DFT results

When Ag2 Cu1 Mg3 (No. 123) is calculated with MS-PBEl, the mean density of states in a window of roughly ±0.2 eV centred on EF is 0.305 states/eV per atom.